Simulation summary

fluorite calcium difluoride, H interstitial neighboring substitutional Na on the Ca site, global-minimum configuration found for each charge state; HSE06 (remark: the supercell may bias an open shell's anisotropy; not checked against measurements); (+1/0) charge transition level above the VBM at -1.5% hydrostatic volume change 0.761 eV; (+1/0) charge transition level above the VBM at +1.5% hydrostatic volume change 0.807 eV; defect level (+1/0) above Ev with -2% biaxial strain in the (001) plane, in the energetically preferred orientation 0.735 eV; defect level (+1/0) above Ev with +2% biaxial strain in the (001) plane, in the energetically preferred orientation 0.807 eV; Fermi level above EV at which the stable charge state changes between +1 and 0, for the lowest-energy defect orientation at -1% strain under uniaxial stress along [110] 0.769 eV; Fermi level above EV at which the stable charge state changes between +1 and 0, for the lowest-energy defect orientation at +1% strain under uniaxial stress along [110] 0.787 eV